Computed values

Task: estimate the optB88-vdW//rev-vdW-DF2 result for the reaction Si₂H₆* → SiH₃SiH₂* + H* on Si-terminated tetragonal MoSi₂(112) precovered with 4.0 PF₃ per nm² (1.24 nm² surface supercell) (remark: the same calculation in rev-vdW-DF2 missed its lab check on clean surfaces' barriers; the surface itself rearranges; the layer rearranges into a lower form than its reference; an adsorbed state may be short-lived; the layer has a lower arrangement that the search missed; counts from the reactant's rearranged layer; the top may be too high, as its layer is in a higher form than the reactant's; the search may have missed a lower arrangement of the layer).
Answer: E_a from the adsorbed reactant 0.55 eV

Task: estimate the r2SCAN+rVV10//rev-vdW-DF2 result for the loss of one Br atom from adsorbed SiHBr₃ to the W(110) surface, leaving SiHBr₂* and Br* (remark: the same calculation in rev-vdW-DF2 missed its lab check; it probably has a faster way to split).
Answer: E_a from the adsorbed reactant 0.10 eV and transition-state energy referenced to the vapor-phase reactant -0.95 eV

Q: What does RPBE//rev-vdW-DF2 give for the loss of one H atom from adsorbed CH₂C(O)CHCO to the Rh(100) surface, leaving CHC(O)CHCO* and H*?
A: The E_a from the adsorbed reactant is 0.94 eV.

Q: What does r2SCAN+rVV10//rev-vdW-DF2 give for the reaction Ru(EtCp)2* → Ru(cyclo[C(CHCH3)CHCHCHCH])(EtCp)* + H* on Al-terminated RuAl(100) precovered with 22.3 Ru per nm² (1.61 nm² surface supercell) (remark: the same calculation in rev-vdW-DF2 missed its lab check on clean surfaces' barriers; may include the slab's own magnetism; an adsorbate's ring lies on the surface, and has nearly left its metal; it may split as it lands; the search may have missed a lower arrangement of the layer)?
A: The E_a from the adsorbed reactant is 0.10 eV.

Q: What does rev-vdW-DF2 give for the step in which adsorbed cyclo[C(CH₃)CHCCHCH] gives up H to the Al-terminated ZrAl₃(110) surface of the D0_23 phase, leaving cyclo[C(CH₂)CHCCHCH]* (remark: this method missed its lab check)?
A: The E_a from the adsorbed reactant is 1.15 eV.

Task: estimate the r2SCAN+rVV10//rev-vdW-DF2 result for C₂H₅* → CH₃* + CH₂* on the Al/Cu-terminated η2-CuAl(001) surface, indexed with b < c < a (remark: the same calculation in rev-vdW-DF2 missed its lab check).
Answer: E_a from the adsorbed reactant 2.35 eV

Task: estimate the r2SCAN+rVV10//rev-vdW-DF2 result for the decomposition of surface-bound SiF₄ to surface-bound SiF₃ and F on Si-terminated ZrSi₂(021) (c < a < b) (remark: the same calculation in rev-vdW-DF2 missed its lab check; DFT didn't follow the whole path).
Answer: E_a from the adsorbed reactant 0.27 eV and transition-state energy referenced to the vapor-phase reactant 0.02 eV

Task: estimate the rev-vdW-DF2 result for the reaction CH2CHCH(CH2)O* → CH2CCH(CH2)O* + H* on Ir(100) (remark: this method missed its lab check).
Answer: E_a from the adsorbed reactant 0.51 eV

Q: What does r2SCAN+rVV10//rev-vdW-DF2 give for the reaction AlI3* → AlI2* + I* on Al-terminated θ-CuAl2(001) precovered with 2.2 dmap per nm² (1.83 nm² cell, dmap: 1-dimethylamino-2-propoxide) (remark: the same calculation in rev-vdW-DF2 missed its lab check on clean surfaces' barriers; the surface itself rearranges)?
A: The E_a from the adsorbed reactant is 0.24 eV.

Q: What does r2SCAN+rVV10//rev-vdW-DF2 give for the reaction SiH₂I₂* → SiH₂I* + I* on Si-terminated tetragonal WSi₂(112) precovered with 4.0 N(CH₃)₂ per nm² (1.24 nm² surface supercell) (remark: the same calculation in rev-vdW-DF2 missed its lab check on clean surfaces' barriers; the barrier may be too high, as the path starts above the reactants' lowest state; the saddle has no imaginary mode on a rigid slab; the layer rearranges into a higher form than its reference, and a lower one may exist)?
A: The E_a from the adsorbed reactant is 0.79 eV, the E_a of the reverse step, with the products adsorbed apart as the reference is 1.85 eV and the transition-state energy referenced to the vapor-phase reactant is 0.37 eV.

Q: What does rev-vdW-DF2 give for RuF₅* → RuF₄* + F* on Ru(0001) already carrying 4.9 × 10¹⁴ C₂H₅/cm² (1.02 nm² surface supercell) (remark: this method missed its lab check on clean surfaces' barriers; the layer rearranges into a higher form than its reference, and a lower one may exist; the layer has a lower arrangement that the search missed; the search may have missed a lower arrangement of the layer; further bonds break past the saddle)?
A: The E_a from the adsorbed reactant is 0.25 eV.

Q: What does RPBE//rev-vdW-DF2 give for the surface reaction TiF₄(ad) → TiF₃(ad) + F(ad) on the Si termination of C54-TiSi₂(111) in the presence of 17.6 preadsorbed H atoms per nm² (1.36 nm² surface supercell) (remark: the surface itself rearranges; the layer has a lower arrangement that the search missed; the layer rearranges into a higher form than its reference, and a lower one may exist; the search may have missed a lower arrangement of the layer; may include a further rebuilding of the surface; the reactant is unbound in this method, so this means little)?
A: The E_a from the adsorbed reactant is 1.26 eV.